Calculated properties

At the DFT-HSE06 level, CaF$_2$ (Pnma) shows a computed widest gap near the Fermi level of 9.834 eV and a computed gap between filled and empty levels of 9.834 eV. Experiment gives CaF2 (Fm-3m) a band gap of 12.0 eV (approximate value).

According to DFT-HSE06, the (11-20) surface of TaSnSe2 (P63/mmc) (8.5 Å film) has a computed band gap of 0.00 eV.

At the DFT-HSE06 level, the (11-20) surface plane of Mo$_2$Ru$_4$CuAl (R-3m) (6.4 Å film) shows a work function of 4.79 eV.

According to r²SCAN+rVV10, a neutral V$_{S}$ center in Mn$_2$SCl$_2$ (C2/m) (30-atom cell) has a mean outward shift of the defect site's first shell of neighbours of -0.132 Å and a largest shift of a host atom of 0.182 Å.